Simulation summary

With RPBE//rev-vdW-DF2, we obtain for CH2CNH adsorbed on Al/Cu-terminated η2-CuAl(001) (axes b < c < a) (remark: the same calculation in rev-vdW-DF2 missed its lab check on binding energies) a harmonic free energy of adsorption at 10 Pa (200 °C) of -0.57 eV, a harmonic free energy of adsorption at 10 Pa (300 °C) of -0.28 eV and a harmonic free energy of adsorption at 10 Pa (400 °C) of 0.01 eV.